Simulation summary

Task: estimate the PBE+D3(BJ) result for Sb2SSeI2 (No. 11) (-0.8% uniaxial strain along [001]).
Answer: energy relative to the unstrained cell 0.161 meV/atom and uniaxial stress, positive in tension -0.199 GPa